Computed values

Compound, Symmetry, Functional, Result
La3CuAu2, Cmmm, r2SCAN meta-GGA, interband imaginary permittivity ε″ at 0.5 eV 39; interband imaginary permittivity ε″ at 0.75 eV 28; interband imaginary permittivity ε″ at 1 eV 22; interband imaginary permittivity ε″ at 1.25 eV 17; interband imaginary permittivity ε″ at 1.5 eV 13; interband imaginary permittivity ε″ at 2 eV 17
BaNiSn3, Pmn21, r2SCAN meta-GGA, interband imaginary permittivity ε″ at 3 eV 12; interband imaginary permittivity ε″ at 5 eV 6.2
LaAu2, I41/amd, r2SCAN meta-GGA, interband imaginary permittivity ε″ at 0.5 eV 87; interband imaginary permittivity ε″ at 0.75 eV 43; interband imaginary permittivity ε″ at 1 eV 30; interband imaginary permittivity ε″ at 1.25 eV 20; interband imaginary permittivity ε″ at 1.5 eV 14; interband imaginary permittivity ε″ at 2 eV 13
CaMg2Zn6, Immm, r2SCAN meta-GGA, interband imaginary permittivity ε″ at 3 eV 8.9; interband imaginary permittivity ε″ at 5 eV 3.1
Sc5GaAl4, P4/mmm, r2SCAN meta-GGA, interband imaginary permittivity ε″ at 3 eV 14; interband imaginary permittivity ε″ at 5 eV 5.9
ScMnCoP2, I-4m2, r2SCAN meta-GGA, interband imaginary permittivity ε″ at 0.5 eV 34; interband imaginary permittivity ε″ at 0.75 eV 41; interband imaginary permittivity ε″ at 1 eV 26; interband imaginary permittivity ε″ at 1.25 eV 23; interband imaginary permittivity ε″ at 1.5 eV 20; interband imaginary permittivity ε″ at 2 eV 14
PdAl4Ge, I41/amd, r2SCAN meta-GGA, interband imaginary permittivity ε″ at 0.5 eV 29; interband imaginary permittivity ε″ at 0.75 eV 13; interband imaginary permittivity ε″ at 1 eV 13; interband imaginary permittivity ε″ at 1.25 eV 17; interband imaginary permittivity ε″ at 1.5 eV 21; interband imaginary permittivity ε″ at 2 eV 35
La2Rh3IrSi4, P-4m2, r2SCAN meta-GGA, interband imaginary permittivity ε″ at 3 eV 13; interband imaginary permittivity ε″ at 5 eV 8.8
Sr4BiAs2, I-42d, r2SCAN+rVV10, interband imaginary permittivity ε″ at 0.5 eV 27; interband imaginary permittivity ε″ at 0.75 eV 8.2; interband imaginary permittivity ε″ at 1 eV 7.4; interband imaginary permittivity ε″ at 1.25 eV 3.7; interband imaginary permittivity ε″ at 1.5 eV 1.7; interband imaginary permittivity ε″ at 2 eV 0.19
Sc2Ag3Ga2, Cmmm, r2SCAN meta-GGA, interband imaginary permittivity ε″ at 0.5 eV 72; interband imaginary permittivity ε″ at 0.75 eV 33; interband imaginary permittivity ε″ at 1 eV 25; interband imaginary permittivity ε″ at 1.25 eV 22; interband imaginary permittivity ε″ at 1.5 eV 26; interband imaginary permittivity ε″ at 2 eV 22
Nb2FeAl3, P63/mmc, r2SCAN meta-GGA, interband imaginary permittivity ε″ at 3 eV 17; interband imaginary permittivity ε″ at 5 eV 7.9
Sc4Bi2SbTe, P2/m, r2SCAN+rVV10, interband imaginary permittivity ε″ at 3 eV 14; interband imaginary permittivity ε″ at 5 eV 7.8